First-principles data

When ordered Ba0.2Sr0.4Ca0.4O in No. 12 is calculated with DFT-r2SCAN, the mean distance from Sr to its 6 nearest neighbours is 2.572 Å and the mean distance from Ca to its 6 nearest neighbours is 2.478 Å. When Ba4Se3Sr2Te3 in No. 2 is calculated with DFT-r2SCAN, the mean distance from Sr to its 6 nearest neighbours is 3.319 Å.